First-principles data

splitting of adsorbed H2 into 2 adsorbed hydrogen atoms on the silicon-terminated (112) face of tetragonal WSi2 already carrying 9.6 hydrogen atoms per square nanometer, 1.24 nm² cell / RPBE//rev-vdW-DF2 (remark: the layer rearranges into a higher form than its reference, and a lower one may exist) / reverse activation barrier from the separately adsorbed products: 1.19 eV
zero-bias junction of FE Hf0.5Zr0.5O2(001) (Pca2_1) with Ti-terminated TiN(111) on both sides, 8 cation planes thick, ordered alloy, rock-salt TiN strained to fit the film, abrupt single-domain model, polarization counted from cubic fluorite, with Y in place of all the outermost cations and 1/2 O removed for each outermost cation at its top interface, polarized toward the top interface / RPBE on r2SCAN+rVV10 geometries (remark: the same calculation in HSE06 missed its lab check) / electron barrier (interface that the polarization points away from): 0.72 eV / electron barrier (interface that the polarization points toward): 0.47 eV / hole barrier (interface that the polarization points away from): 3.42 eV / hole barrier (interface that the polarization points toward): 3.67 eV
zinc blende GaN with Nd on 25% of the cation sites, stress-free, one quasi-random Ga36Nd12N48 cell / r²SCAN (remark: not checked against measurements) / lattice constant a: 4.734 Å
isolated slab with 6 metal-atom layers built from bulk ferroelectric Pca21 HfO2 in the (010) orientation, polar axis c, 2×1 cell, bare, doped with 1 Ti for Hf per 53 Å² cell, dopants in the middle layers / LDA on r2SCAN+rVV10 geometries (remark: not checked against measurements) / solution energy (taking up rutile TiO2 and giving off monoclinic HfO2): 0.127 eV per Ti